DFT results

We ran HSE06 on an N atom (bonded to 1 Si at 1.69 Å and 3 Ga at 1.98 to 2.04 Å; bonded to the added Si; 1.5 Å into the GaN from the interface at the Ga face (0001) of GaN) at a Ga dangling bond (backed by three N) with Si in place of the Ga (charge +2; 1.3 Å into the GaN from the interface at the Ga face (0001) of GaN) in a stack of SiO₂ on the polar planes of GaN (remark: one small model of the interface) and found that its IAO partial charge on N in the ground state is -0.94 e.